When Cuᵢ–La_Hf in monoclinic hafnium oxide [#14] (charge -1, spin 1/2, about C1 symmetry, nucleus: Hf with 7 O at 2.08 to 2.25 Å and 1 Cu at 2.59 Å, 2.59 Å from the atom with the most spin) is calculated with r2SCAN on HSE06 geometries (remark: hardly checked against measurements for such a metal; this charge is never the stable one; the orbital term is left out, and may be large; the isotropic part lacks core polarization), the Hf-177 isotropic HFCC is 15.9 MHz and the axial part (A∥ − A_iso)/2 of the ¹⁷⁷Hf hyperfine tensor is 5.89 MHz.